DFT results

Th2SiGeSe2 in Immm | optB86b-vdW (remark: doubtful: it includes the strain energy of another functional's geometry) | mixing enthalpy with respect to I4/mmm ThSiSe and I4/mmm ThGeSe 3.325 meV per atom
Th4Si3GeSe4 in C2/m | r²SCAN (remark: doubtful: the cell and its end members may not have kept one structure) | mixing enthalpy with respect to I4/mmm ThSiSe and I4/mmm ThGeSe 1.417 meV per atom